{"compound": "O vacancy with added F near the interface of SiO2 on the polar faces of 4H-SiC", "system": "0.9 Å into the amorphous SiO2 from interface 1, the Si face, (0001), of 4H-SiC against SiO2", "method": "r²SCAN", "remark": "one site in one model; not checked against measurements", "binding energy (positive if bound) relative to interstitial F 3.2 Å into the amorphous SiO2 (Fermi level at the VBM of 4H-SiC) [eV]": 5.35, "binding energy (positive if bound) relative to interstitial F 3.2 Å into the amorphous SiO2 (Fermi level at mid-gap of 4H-SiC) [eV]": 2.74}